Computed values

Na2 Sb2 Se6 Zr1 [C2/m] by r2SCAN+rVV10 → closest Zr–Se contact distance 2.70 angstrom, closest Sb–Se contact distance 2.82 angstrom, closest Na–Se contact distance 2.96 angstrom
Rb3ScF6 [Fm-3m] by r2SCAN → slope of Eg versus pressure 136 meV/GPa, calculated band gap volume deformation potential -4.97 eV, calculated volume deformation potential of the minimum direct band gap -4.97 eV, inverse volume compressibility 36.5 GPa
Au1 Pd2 Y6 [Immm] by r2SCAN → atomic volume 25.9 Å³ per atom
Cr1 F6 Li1 Na2 [P2₁/c] by HSE06 → calculated minimum vertical gap between the valence and conduction bands 5.95 eV
Ge1 Zr2 [P6̄2m] by r2SCAN → compression modulus 127 GPa
Mo4 Ta1 W4 [I4/mmm] by r2SCAN → ΔEf -0.07 eV atom⁻¹
MgRhPuO6 [P-31c] by HSE06 → calculated minimum vertical gap between the valence and conduction bands 1.95 eV
Fe2 K2 Np1 O6 [Cm] by r2SCAN+U → closest Np–O contact distance 2.06 angstrom, closest Fe–O contact distance 2.09 angstrom, closest K–O contact distance 2.65 angstrom
As1 P1 Sr3 [C2/c] by r2SCAN with spin–orbit coupling → valence-band spin splitting Δv 0.00 meV, valence-band spin-splitting coefficient α 0.00 eV Å, conduction-band spin splitting 0.00 meV, spin-splitting coefficient α for conduction electrons 0.00 eV Å
Mg14 Mn1 O16 Ti1 [Pmmm] by r2SCAN+U → principal component of the electric field gradient at the manganese site 1.92 ×10²¹ V/m², Mn quadrupolar asymmetry parameter ηQ 0.22, Mn quadrupolar coupling magnitude 15.3 MHz, frequency of the uppermost Mn NQR line 4.55 MHz, principal component of the electric field gradient at the titanium site -5.28 ×10²¹ V/m², Ti quadrupolar asymmetry parameter ηQ 0.08
Co1 Mn1 O6 Se1 [C2/c] by r2SCAN+U → spin splitting between the valence band edges 0.14 eV, E_CBM(opposite spin) − E_CBM 1.76 eV
Co1 La2 Mg1 Zn1 [P4/mmm] by r2SCAN → principal component of the electric field gradient at the zinc site -13.6 ×10²¹ V/m², Zn quadrupolar asymmetry parameter ηQ 0.00, Zn quadrupolar coupling magnitude 40.2 MHz, frequency of the uppermost Zn NQR line 12.0 MHz
ferric arsenate (FeAsO₄) [P3₁21] by r2SCAN+U → Fe 3d PDOS per atom integrated over occupied states 5.7, centroid of the occupied Fe 3d PDOS (E_VBM = 0) -5.03 eV, As 4s PDOS per atom integrated over occupied states 0.5, centroid of the occupied As 4s PDOS (E_VBM = 0) -8.64 eV, As 4p PDOS per atom integrated over occupied states 1.1, centroid of the occupied As 4p PDOS (E_VBM = 0) -4.58 eV
copper magnesium tin selenide (Cu₂MgSnSe₄) [Pmn2₁] by HSE06 → calculated minimum vertical gap between the valence and conduction bands 1.02 eV, calculated band-gap energy (incl. SOC) 0.97 eV, calculated direct band gap with SOC 0.97 eV
As4 Be1 Mg1 Sn2 [I4̄] by r2SCAN+rVV10 → Be quadrupolar coupling magnitude 0.0066 MHz, frequency of the uppermost Be NQR line 0.0033 MHz, principal component of the electric field gradient at the arsenic site -21.9 ×10²¹ V/m², As quadrupolar asymmetry parameter ηQ 0.56, As quadrupolar coupling magnitude 164 MHz, frequency of the uppermost As NQR line 86.5 MHz
P3 Sr2 [Pnna] by r2SCAN → shortest P–P bond length 2.20 angstrom, closest Sr–P contact distance 2.99 angstrom
Nd1 O8 Rb1 W2 [C2/c] by r2SCAN → atomic volume 14.1 Å³ per atom
N2 Sc3 [R3̄m] by r2SCAN → reflection dip wavelength λ_dip 450 nm, reflectance at the dip 20 %
As1 Au7 Ba2 [P4̄m2] by r2SCAN → imaginary part of the dielectric constant due to interband transitions at 3 eV 8.6, imaginary part of the dielectric constant due to interband transitions at 5 eV 5.1
Al3 Fe1 Ti2 [P6₃/mmc] by r2SCAN → calculated band-gap energy 0.00 eV
Sn1 Zr5 [Cmmm] by r2SCAN → unscreened free-electron (Drude) plasma energy 2.98 eV, lowest principal unscreened plasma frequency 2.57 eV, lowest plasmon energy 16.33 eV, solar-weighted absorptance of an optically thick sample 39 %, T_lum (film thickness 10 nm) 22 %, hyperbolic window width 0.00 eV
Cu3 La2 Zn5 [P4̄m2] by r2SCAN → avg. Bader vol. (La) 22.6 Å^3, avg. Bader vol. (Cu) 16.8 Å^3, avg. Bader vol. (Zn) 17.8 Å^3
Au1 In3 Sr2 [Fmmm] by r2SCAN → ⟨q_Bader⟩(Sr) 1.37 e, ⟨q_Bader⟩(Au) -1.25 e, ⟨q_Bader⟩(In) -0.50 e
calcium tellurite (CaTeO₃) [P2₁] by r2SCAN → Te 5s PDOS per atom integrated over occupied states 1.3, centroid of the occupied Te 5s PDOS (E_VBM = 0) -7.96 eV, Te 5p PDOS per atom integrated over occupied states 2.0, centroid of the occupied Te 5p PDOS (E_VBM = 0) -3.84 eV, O 2p PDOS per atom integrated over occupied states 5.1, centroid of the occupied O 2p PDOS (E_VBM = 0) -2.08 eV
thorium nitride bromide (ThNBr) [P4/nmm] by r2SCAN+rVV10 → Th 6d PDOS per atom integrated over occupied states 1.9, centroid of the occupied Th 6d PDOS (E_VBM = 0) -2.78 eV, Th 5f PDOS per atom integrated over occupied states 0.7, centroid of the occupied Th 5f PDOS (E_VBM = 0) -1.30 eV, N 2p PDOS per atom integrated over occupied states 3.8, centroid of the occupied N 2p PDOS (E_VBM = 0) -1.45 eV
C₁₀H₂₄Cl₃CuN [P1̄] by HSE06 → calculated minimum vertical gap between the valence and conduction bands 3.14 eV
Cr2 Ga6 Hf3 [Pmmn] by r2SCAN → Hf 5d PDOS per atom integrated over occupied states 3.2, band center ε_5d − EF of occupied Hf states -2.46 eV, Cr 3d PDOS per atom integrated over occupied states 5.0, band center ε_3d − EF of occupied Cr states -2.26 eV, Ga 4s PDOS per atom integrated over occupied states 1.0, band center ε_4s − EF of occupied Ga states -6.98 eV
Al1 B4 Mg1 [Pbam] by r2SCAN → imaginary part of the dielectric constant due to interband transitions at 0.5 eV 8.9, imaginary part of the dielectric constant due to interband transitions at 0.75 eV 9.6, imaginary part of the dielectric constant due to interband transitions at 1 eV 8.4, imaginary part of the dielectric constant due to interband transitions at 1.25 eV 15, imaginary part of the dielectric constant due to interband transitions at 1.5 eV 9.6, imaginary part of the dielectric constant due to interband transitions at 2 eV 13
Ag6 Cl8 Pb1 [R3̄] by r2SCAN → calculated band-gap energy 2.47 eV
Co4 Pd1 S8 [C2/m] by r2SCAN → net magnetic moment μ 0.00 μB per atom
Ag1 Gd2 K1 Se4 [Cmcm] by r2SCAN+rVV10 → mean Gd spin moment together with the spin it induces in its surroundings 7 Bohr magnetons
Ni1 O4 Pd1 Zn1 [Imma] by r2SCAN+U → electron band mass 0.57 m0